Calculated properties

## VNb5N6 [P-62m]
HSE06 results
computed bandgap energy: 0.00 eV